Simulation summary

strontium titanium trioxide [P4mm], scandium atom occupying a titanium lattice site, 25% Sc doping
functional: LDA
remark: doubtful
net spin moment of the cell: 0.243 μB
largest spin moment on one atom: 0.022 μB

ScTaAl2 [Pmn21]
functional: PBE
formation energy: -0.19 eV/atom